- monoclinic Ba2CaSnTe4 (space group P2/m): r²SCAN+rVV10 and r²SCAN frequency of the most intense IR-active phonon 96 1/cm, intensity of the strongest IR band 346 km/mol, total infrared absorption intensity 1874 km/mol, frequency of the highest polar LO mode 187 1/cm
- monoclinic Ba(C2H2O4)(C2O4)·2H2O (space group C2/c): r²SCAN+rVV10 and r²SCAN frequency of the most intense IR-active phonon 1972 1/cm, intensity of the strongest IR band 3493 km/mol, total infrared absorption intensity 23811 km/mol, frequency of the highest polar LO mode 3691 1/cm
- Na2CdCl4 (space group Pbam): r2SCAN frequency of the most intense IR-active phonon 157 1/cm, intensity of the strongest IR band 296 km/mol, total infrared absorption intensity 925 km/mol, frequency of the highest polar LO mode 257 1/cm
- monoclinic indium orthoniobate (space group C2/m): r2SCAN frequency of the most intense IR-active phonon 467 1/cm, intensity of the strongest IR band 2050 km/mol, total infrared absorption intensity 7570 km/mol, frequency of the highest polar LO mode 990 1/cm
- MgZnGeO4 (space group P4122): r2SCAN frequency of the most intense IR-active phonon 469 1/cm, intensity of the strongest IR band 1338 km/mol, total infrared absorption intensity 4339 km/mol, frequency of the highest polar LO mode 738 1/cm
- orthorhombic SrCuScSeS2 (space group Cmcm): r2SCAN frequency of the most intense IR-active phonon 185 1/cm, intensity of the strongest IR band 937 km/mol, total infrared absorption intensity 2661 km/mol, frequency of the highest polar LO mode 327 1/cm
- trigonal SrTiTeO6 (space group P312): r2SCAN frequency of the most intense IR-active phonon 433 1/cm, intensity of the strongest IR band 2140 km/mol, total infrared absorption intensity 7796 km/mol, frequency of the highest polar LO mode 736 1/cm
- WMoTe3Se (space group P-6m2): r²SCAN+rVV10 and r²SCAN frequency of the most intense IR-active phonon 241 1/cm, intensity of the strongest IR band 284 km/mol, total infrared absorption intensity 382 km/mol, frequency of the highest polar LO mode 296 1/cm